Calculated properties

amorphous Al2O3 with 7.2 OH per nm², carrying the product of O-H* + Ru(C6H6)(chd) → O-Ru(C6H6)(chd·H)*, reaction Ru(C6H6)(chd·H)* + H2 → Ru(chd·H)(H2)* + C6H6 (with the co-reactant's H-H bond parted), 1.11 nm² cell, gas at 10 Pa by transition-state theory on rev-vdW-DF2//r2SCAN+rVV10 (remark: not checked against measurements; a higher saddle may lie on the way; a lower path may exist; one patch of a glass that a learned potential made; the slab has a lower form; with estimated vibrations) → E_a(from adsorbed state, 250 °C) in the Arrhenius rate law 1.01 eV, log10 of the rate constant from the adsorbed state in s⁻¹ at 250 °C 2.3, log10 γ (γ = reaction probability per collision) at 250 °C -10.6
bare Cu(111) surface, reaction HfCp(NMe2)3 → C11H22HfN3* + H* (by C-H scission; HfCp(NMe2)3 = (cyclopentadienyl)tris(dimethylamido)hafnium) at a full inhibitor layer of isopropanol (bound by iPrOH → C3H7O* + ½ H2; 3.4 per nm²), surface cell area 1.48 nm², p = 10 Pa by transition-state theory on optB88-vdW//r2SCAN+rVV10 (remark: not checked against measurements; the inhibitors move aside, over an unknown barrier; with estimated vibrations) → E_a(from adsorbed state, 250 °C) in the Arrhenius rate law 1.10 eV, log10 of the rate constant from the adsorbed state in s⁻¹ at 250 °C 2.1, log10 γ (γ = reaction probability per collision) at 250 °C -9.7
bare Ru(0001) surface, reaction HfCp(NMe2)3 → C11H22HfN3* + H* (by C-H scission; HfCp(NMe2)3 = (cyclopentadienyl)tris(dimethylamido)hafnium) at a full inhibitor layer of (dimethylamino)dimethyl(octyl)silane (bound by SiMe2(nOct)(NMe2) → SiC12H28N* + ½ H2; 1.9 per nm²), less one molecule per cell,, surface cell area 1.57 nm², p = 10 Pa by transition-state theory on optB88-vdW//r2SCAN+rVV10 (remark: not checked against measurements; the reference layer relaxed to a lower form; with estimated vibrations) → E_a(from adsorbed state, 250 °C) in the Arrhenius rate law 0.97 eV, log10 of the rate constant from the adsorbed state in s⁻¹ at 250 °C -0.9, log10 of the rate constant of the reverse reaction in s⁻¹ at 250 °C 6.9, log10 γ (γ = reaction probability per collision) at 250 °C -6.9
bare W(110) surface, reaction MoO2(acac)2 → C10H13MoO6* + H* (by C-H scission; MoO2(acac)2 = bis(acetylacetonato)dioxomolybdenum) at a full inhibitor layer of bis(dimethylamino)dimethylsilane (bound by SiMe2(NMe2)2 → SiC4H12N* + C2H6N*; 1.3 per nm²), less one molecule per cell,, surface cell area 1.48 nm², p = 10 Pa by transition-state theory on optB88-vdW//r2SCAN+rVV10 (remark: not checked against measurements; with estimated vibrations) → E_a(from adsorbed state, 250 °C) in the Arrhenius rate law 0.43 eV, log10 of the rate constant from the adsorbed state in s⁻¹ at 250 °C 9.0, log10 of the rate constant of the reverse reaction in s⁻¹ at 250 °C 4.8, log10 γ (γ = reaction probability per collision) at 250 °C 0.0
native oxide of molybdenum, modeled as amorphous MoO₃ with 4.1 OH per nm², reaction [C4H12NSi]* + Ru(tmm)(CO)3 → [C4H12NSi]Ru(tmm)(CO)2* + CO (Ru(tmm)(CO)3 = tricarbonyl(trimethylenemethane)ruthenium) at a full inhibitor layer of bis(dimethylamino)dimethylsilane (bound by SiMe2(NMe2)2 + H* → SiC4H12N* + C2H7N; 2.0 per nm²), surface cell area 1.46 nm², p = 10 Pa by transition-state theory on rev-vdW-DF2//r2SCAN+rVV10 (remark: not checked against measurements; an unconfirmed saddle; one patch of a glass that a learned potential made; with estimated vibrations) → E_a(from adsorbed state, 250 °C) in the Arrhenius rate law 1.67 eV, log10 of the rate constant from the adsorbed state in s⁻¹ at 250 °C -2.9, log10 of the rate constant of the reverse reaction in s⁻¹ at 250 °C 4.0, log10 γ (γ = reaction probability per collision) at 250 °C -17.3
amorphous SiO₂ with 4.1 OH/nm², reaction [C10H22Si]H* + RuO4 → [C10H22Si]ORuO2(OH)* at a full inhibitor layer of (dimethylamino)dimethyl(octyl)silane (bound by SiMe2(nOct)(NMe2) + H* → SiC10H23* + C2H7N; 2.8 per nm²), surface cell area 1.45 nm², p = 10 Pa by transition-state theory on rev-vdW-DF2//r2SCAN+rVV10 (remark: not checked against measurements; one patch of a glass that a learned potential made; the reference layer relaxed to a lower form; the slab has a lower form; with estimated vibrations) → E_a(from adsorbed state, 250 °C) in the Arrhenius rate law 0.90 eV, log10 of the rate constant from the adsorbed state in s⁻¹ at 250 °C 3.7, log10 of the rate constant of the reverse reaction in s⁻¹ at 250 °C -0.2, log10 γ (γ = reaction probability per collision) at 250 °C -8.4
amorphous HfO2 with 6.7 OH per nm², reaction O-H* + InCp → O-In* + CpH (InCp = (cyclopentadienyl)indium) at a full inhibitor layer of (dimethylamino)trimethylsilane (bound by SiMe3(NMe2) + H* → SiC3H9* + C2H7N; 2.5 per nm²), less one molecule per cell,, 1.19 nm² cell, gas at 10 Pa by transition-state theory on rev-vdW-DF2//r2SCAN+rVV10 (remark: not checked against measurements; one patch of a glass that a learned potential made; with estimated vibrations) → E_a(from adsorbed state, 250 °C) in the Arrhenius rate law 0.60 eV, log10 of the rate constant from the adsorbed state in s⁻¹ at 250 °C 6.8, log10 of the rate constant of the reverse reaction in s⁻¹ at 250 °C 8.2, log10 γ (γ = reaction probability per collision) at 250 °C -4.5
clean TiN(100) surface, reaction Ru(chd)(CO)3 → Ru(chd)(CO)2* + CO* (Ru(chd)(CO)3 = tricarbonyl(1,3-cyclohexadiene)ruthenium) at a full inhibitor layer of ethanol (bound by EtOH → C2H5O* + ½ H2; 6.7 per nm²), less one molecule per cell,, surface cell area 1.78 nm², p = 10 Pa by transition-state theory on rev-vdW-DF2//r2SCAN+rVV10 (remark: not checked against measurements; an unconfirmed saddle; with estimated vibrations) → E_a(from adsorbed state, 250 °C) in the Arrhenius rate law 1.90 eV, log10 of the rate constant from the adsorbed state in s⁻¹ at 250 °C -6.9, log10 of the rate constant of the reverse reaction in s⁻¹ at 250 °C 8.8, log10 of the site-normalized forward reaction rate in s⁻¹ at 250 °C, treating the reaction as irreversible -16.5
β-Si3N4(0001) with 6.0 OH and 6.0 NH per nm², carrying the product of O-H* + RuCp2 → O-Ru(C5H5)* + CpH, reaction Ru(C5H5)* + H2 → RuH(C5H5)* + H* (with that H on an atom that held the fragment), surface cell area 1.50 nm², p = 10 Pa by transition-state theory on r2SCAN+rVV10 (remark: not checked against measurements; a higher saddle may lie on the way; an unconfirmed saddle; from a constrained structure, not a true saddle; the slab has a lower form) → E_a(from adsorbed state, 250 °C) in the Arrhenius rate law 0.94 eV, log10 of the attempt frequency for reaction from the adsorbed state in s⁻¹ at 250 °C 12.7, log10 of the rate constant from the adsorbed state in s⁻¹ at 250 °C 3.7, log10 of the rate constant of the reverse reaction in s⁻¹ at 250 °C 8.7, log10 of the site-normalized forward reaction rate in s⁻¹ at 250 °C, treating the reaction as irreversible -1.9
Mo(110) surface covered by half a monolayer of oxygen on triply coordinated sites in a (2×1) pattern, reaction [C6H6N]* + HfCl4 → Cl* + [C6H6N]HfCl3* at a full inhibitor layer of aniline (bound by aniline → C6H6N* + ½ H2; 3.9 per nm²), surface cell area 1.82 nm², p = 10 Pa by transition-state theory on optB88-vdW//r2SCAN+rVV10 (remark: not checked against measurements; from a constrained structure, not a true saddle; the top may be a constrained point on the way into the layer; with estimated vibrations) → E_a(from adsorbed state, 250 °C) in the Arrhenius rate law 1.38 eV, log10 of the rate constant from the adsorbed state in s⁻¹ at 250 °C 0.2, log10 of the rate constant of the reverse reaction in s⁻¹ at 250 °C 0.2, log10 γ (γ = reaction probability per collision) at 250 °C -12.5
Si(110):H with one Si–H bond per top-layer atom, reaction Ru(dmbd)(CO)3 → Ru(dmbd)(CO)2* + CO (Ru(dmbd)(CO)3 = tricarbonyl(2,3-dimethylbutadiene)ruthenium), surface cell area 1.25 nm², p = 10 Pa by transition-state theory on r2SCAN+rVV10 (remark: this method missed its lab check on sticking probabilities) → E_a(from adsorbed state, 250 °C) in the Arrhenius rate law 1.61 eV, log10 of the attempt frequency for reaction from the adsorbed state in s⁻¹ at 250 °C 13.4, log10 of the rate constant from the adsorbed state in s⁻¹ at 250 °C -2.2, log10 of the rate constant of the reverse reaction in s⁻¹ at 250 °C 8.0, log10 γ (γ = reaction probability per collision) at 250 °C -16.5
amorphous WO₃ with an OH density of 4.1 nm⁻², as a model of native W oxide, reaction Ru(chd)(CO)3 → Ru(chd)(CO)2* + CO (Ru(chd)(CO)3 = tricarbonyl(1,3-cyclohexadiene)ruthenium), surface cell area 1.46 nm², p = 10 Pa by transition-state theory on optB88-vdW//r2SCAN+rVV10 (remark: r2SCAN+rVV10 missed its lab check on sticking probabilities; a lower path may exist; one patch of a glass that a learned potential made) → E_a(from adsorbed state, 250 °C) in the Arrhenius rate law 1.58 eV, log10 of the rate constant from the adsorbed state in s⁻¹ at 250 °C -1.1, log10 of the rate constant of the reverse reaction in s⁻¹ at 250 °C 7.5, log10 γ (γ = reaction probability per collision) at 250 °C -11.4